DFT results

compound, symmetry, system, method, remark, result
OsAl, "Pm-3m, cubic", "freestanding (110) thin film (t = 0.42 nm), 2 atomic layers thick, [001] transport direction, T = 300 K", PBEsol on rescaled r2SCAN geometries, not checked against measurements, ballistic conductance per width 8.24 G₀/nm; ballistic conductance per cross-sectional area 1.51 ×10¹⁵ S/m²; ratio to the bulk's ballistic conductance per area 1.19; ratio to the bulk's conductivity (at the same constant relaxation time) 0.916
Ta2N, "P-3m1, trigonal", "freestanding (0001) thin film (t = 0.98 nm), atomic layers: 6, termination: Ta on N (both faces), unrelaxed first interlayer spacing: 1.26 Å, temperature: 300 K, current direction: [1-100]", RPBE on rescaled r2SCAN geometries, not checked against measurements, ballistic conductance per width (Fermi level shifted by -0.2 eV) 10.5 G₀/nm; ballistic conductance per width (Fermi level shifted by -0.1 eV) 8.02 G₀/nm; ballistic conductance per width (Fermi level shifted by +0.1 eV) 7.57 G₀/nm; ballistic conductance per width (Fermi level shifted by +0.2 eV) 7.68 G₀/nm
Al3Hf, I4/mmm, "free-standing 1.16 nm thick (101) film, D022 structure, 13 atomic layers, both faces Al-terminated and cut 0.90 Å above the next Al layer, 300 K, current along [010]", r²SCAN, not checked against measurements; partly reconstructed from the ideal cut, ballistic conductance per width (Fermi level shifted by -0.2 eV) 6.99 G₀/nm; ballistic conductance per width (Fermi level shifted by -0.1 eV) 6.72 G₀/nm; ballistic conductance per width (Fermi level shifted by +0.1 eV) 5.12 G₀/nm; ballistic conductance per width (Fermi level shifted by +0.2 eV) 4.79 G₀/nm
Cu2Al3, "P-3m1, trigonal", "freestanding (0001) thin film (t = 0.5 nm), atomic layers: 5, termination: Al on Cu (both faces), unrelaxed first interlayer spacing: 0.95 Å, temperature: 300 K, current direction: [11-20]", RPBE on rescaled r2SCAN geometries, not checked against measurements, ballistic conductance per width 6.68 G₀/nm; ballistic conductance per cross-sectional area 1.02 ×10¹⁵ S/m²; ratio to the bulk's ballistic conductance per area 1.67; ratio to the bulk's conductivity (at the same constant relaxation time) 1.71